Computed values

Task: estimate the HSE06 result for ZnInGaSe3Te (space group P1) (-2.4% uniaxial strain along [100]).
Answer: lattice constant a 5.747 Å, lattice constant b 5.919 Å, lattice constant c 6.930 Å, density 5.267 g/cm³, mean distance to the nearest neighbour 2.487 Å and shortest distance from Se to its first shell of neighbours 2.426 Å

Task: estimate the r²SCAN result for TaPtCoZn (space group F-43m) (remark: not the ground state).
Answer: volume 14.6 Å³/atom

Task: estimate the optB88-vdW result for trigonal Ir2CoPtSi2 (space group P3m1).
Answer: magnetic moment 0.15 μB/atom

Q: What does PBEsol+DMFT give for tetragonal Hf2Ir2Co2SnAl (space group P-4m2)?
A: The largest lasting moment of a d shell in the paramagnet is 0.988 μB, the largest instantaneous moment of a d shell is 1.577 μB and the mass enhancement of the quasiparticles is 3.182.